1. Ba<sub>3</sub>ZnSi<sub>3</sub> [Imm2]: r2SCAN D(E<sub>F</sub>) 0.21 per eV per atom
2. NpBr<sub>3</sub>Cl [Pmma], recoil-free γ-ray resonance absorption by neptunium-237: r2SCAN+rVV10 δ(Np) relative to NpAl<sub>2</sub> 0.00 mm/s
3. HfZr<sub>2</sub>P [Cmcm]: r2SCAN interband ε<sub>2</sub> at 3 eV 15, interband ε<sub>2</sub> at 5 eV 11
4. La<sub>2</sub>VAgN [P4/mmm]: r2SCAN absolute value of eQV_zz/h at the vanadium nucleus 20.1 MHz, max. NQR freq. (V) 4.30 MHz, EFG tensor eigenvalue V<sub>zz</sub> for Ag 4.46 ×10²¹ V/m², EFG asymmetry parameter η at the Ag site 0.00, EFG tensor eigenvalue V<sub>zz</sub> for N -3.77 ×10²¹ V/m², EFG asymmetry parameter η at the N site 0.00
5. ScZn<sub>2</sub>In [Amm2]: r2SCAN theoretical VBM–CBM gap 0.0 eV
6. La<sub>3</sub>Ni<sub>8</sub>Ag [R3m]: r2SCAN interband ε<sub>2</sub> at 0.5 eV 61, interband ε<sub>2</sub> at 0.75 eV 54, interband ε<sub>2</sub> at 1 eV 50, interband ε<sub>2</sub> at 1.25 eV 46, interband ε<sub>2</sub> at 1.5 eV 31, interband ε<sub>2</sub> at 2 eV 22
7. Mg<sub>2</sub>Ni<sub>3</sub>Ga<sub>2</sub> [R-3m]: r2SCAN unscreened plasma frequency 5.04 eV, Fermi-surface rms average of v<sub>F</sub> 6.15 ×10⁵ m/s, ρλ 12.2 ×10⁻¹⁶ Ω m², min. plasma freq. 4.70 eV, maximum plasma frequency 5.19 eV, resistivity–mean free path product along the best axis 11.7 ×10⁻¹⁶ Ω m²
8. Y<sub>8</sub>CuAl<sub>2</sub> [C2/m]: r2SCAN magnetic moment 0.1 Bohr magnetons per atom
9. BaAu4As3 [P4/mmm]: r2SCAN nearest-neighbour As–As distance 2.55 Å, nearest-neighbour bond length d(Au–As) 2.68 Å, nearest-neighbour bond length d(Ba–Au) 3.48 Å
10. Tl<sub>2</sub>Cd<sub>3</sub>F<sub>8</sub> [C2/m]: r2SCAN electron effective mass m<sub>n</sub>* (density of states) 0.61 m_0, conduction-band effective DOS at room temperature 1.2e+19 cm⁻³, energy separation to the next conduction band 1.63 eV, effective hole mass 3.7 m_0, m<sub>dh</sub>* 6.6 m_0, hole effective density of states (Nv) at room temperature 4.3e+20 cm⁻³
11. Ba2BiTe4 [C2/m]: r2SCAN+rVV10 maximum ρλ over the transport axes 289 ×10⁻¹⁶ Ω m²
12. BaPt2GeSi [P4/nmm]: r2SCAN interband ε<sub>2</sub> at 3 eV 5.4, interband ε<sub>2</sub> at 5 eV 6.7